crystal & symmetry & functional & result \\
\hline
Cs$_3$La$_2$ScSe$_6$ & C2/m & r2SCAN+rVV10 & nearest neighbours (Sc–Se) 2.78 Å; nearest neighbours (La–Se) 3.01 Å; nearest neighbours (Cs–Se) 3.54 Å \\
MoRh$_5$ & P$\bar{6}$2m & DFT (r2SCAN) & nearest neighbours (Rh–Rh) 2.67 Å; nearest neighbours (Mo–Rh) 2.68 Å \\